Simulation summary

Compound & Symmetry & Case & Method & Remark & Zn–Ge stretching force constant for the 4 nearest Ge neighbors [eV/Å²] & Radial spring constant between zinc and the 5th to 10th closest germanium atoms [eV/Å²] \\
\hline
diamond-cubic Ge & Fd-3m & interstitial Zn, neutral & r²SCAN & sensitive to a small gap between the defect's levels & 3.3 & 1.3 \\